| compound | system | theory | remark | result |
|---|---|---|---|---|
| freestanding HfO$_{2}$ membrane with (111) faces and 6 cation layers, derived from the monoclinic P21/c polymorph | bare, doped with 1 Al for Hf and 1 interstitial H per 49 Å² cell, dopants in the middle layers | r2SCAN+rVV10 | not checked against measurements | Al solution energy with α-Al2O3 and H$_{2}$O as reactants and monoclinic HfO$_{2}$ as product 1.034 eV per Al; absolute difference in vacuum-level step between the doped and undoped films 0.20 eV |
| a free-standing (110) film of 6 cation layers cut from rutile (P42/mnm) TiO2 | 2×1 cell, bare, doped with 1 Al for Ti and 1 interstitial H per 38 Å² cell, dopants in the middle layers | LDA on r2SCAN+rVV10 geometries | not checked against measurements | solution energy (taking up corundum and H2O and giving off rutile TiO2) -0.179 eV per Al; absolute difference in vacuum-level step between the doped and undoped films 0.19 eV |
| slab model of the tetragonal ZrO$_{2}$ (101) surface (P42/nmc, free-standing, 6 cation layers) | indexed on a 3.6 × 3.6 × 5.2 Å cell, with 2 H2O taken up on each face, doped with 1 Al for Zr and 1 interstitial H per 45 Å² cell, dopants in the second cation layer | LDA on r2SCAN+rVV10 geometries | not checked against measurements | Al solution energy with α-Al2O3 and H$_{2}$O as reactants and monoclinic ZrO$_{2}$ as product 0.366 eV per Al |
| free-standing wz-GaN(10-10) (bulk space group P6_3mc, thickness of 6 cation layers) | 2×1 cell, bare, doped with 1 Al for Ga per 33 Å² cell, dopants in the second cation layer | LDA on r2SCAN+rVV10 geometries | not checked against measurements | solution energy (taking up wurtzite AlN and giving off wurtzite GaN) 0.062 eV per Al; change in vacuum-level discontinuity on dopant incorporation (surface near the dopants minus remote surface) -0.02 eV |